Calculated properties

Hg3SnF6 (space group R-3)
functional: r2SCAN with independent particles and HSE06's gap
independent-particle electronic dielectric constant: 4.14
V_d: 6.8
difference in optical absorption threshold between polarizations: 0.06 eV
maximum theoretical power conversion efficiency (PCE) of a solar absorber layer 500 nm thick: 1.7 %
optical absorption coefficient α at 589 nm: 0.00 per μm

AgGaTeSe (space group I212121)
functional: r2SCAN+rVV10 with independent particles and HSE06's gap
independent-particle electronic dielectric constant: 8.23
difference in optical absorption threshold between polarizations: 0.24 eV
maximum theoretical power conversion efficiency (PCE) of a solar absorber layer 500 nm thick: 30.2 %
optical absorption coefficient α at 589 nm: 5.34 per μm

β-Li3O4Ta (space group C2/c, monoclinic)
functional: r2SCAN+rVV10 with independent particles and HSE06's gap
independent-particle electronic dielectric constant: 3.66
V_d: 43.7
difference in optical absorption threshold between polarizations: 0.07 eV
optical absorption coefficient α at 589 nm: 0.00 per μm

β-O4SnW
functional: r2SCAN+rVV10 with independent particles and HSE06's gap
independent-particle electronic dielectric constant: 4.47
V_d: 23.7
difference in optical absorption threshold between polarizations: 0.00 eV
optical absorption coefficient α at 589 nm: 0.00 per μm